Calculated properties

luzonite-type In₀.₇₅Ga₀.₂₅As (P-43m), Pd at an interstitial site by r2SCAN+rVV10 → E_bind (single Pd interstitial) -0.83 eV, excess volume of the cell with one added Pd atom over the pristine cell 4.3 Å³, change in total magnetic moment of the cell on adding one Pd atom 0.00 Bohr magnetons
C3 O2 Zr6 (C2/m), Pd at an interstitial site by r²SCAN → E_bind (single Pd interstitial) -1.65 eV, excess volume of the cell with one added Pd atom over the pristine cell 16.6 Å³, change in total magnetic moment of the cell on adding one Pd atom 0.00 Bohr magnetons
o-hafnium oxide (Pca2₁), Pd at an interstitial site by r²SCAN (remark: with the framework broken) → E_bind (single Pd interstitial) -5.23 eV
ordered Hg₀.₂Cd₀.₈Te (R3m), Pd at an interstitial site by r2SCAN+rVV10 → E_bind (single Pd interstitial) -0.60 eV, excess volume of the cell with one added Pd atom over the pristine cell -0.3 Å³, change in total magnetic moment of the cell on adding one Pd atom 0.00 Bohr magnetons